1. Cu₄K₂O₃ (space group I4/mmm, No. 139): r2SCAN+U computed energy gap 1.2 eV
2. TiSi₁₅C₁₆ (space group P3m1, No. 156), (112̄0) surface: r2SCAN VBM depth below vacuum 5.2 eV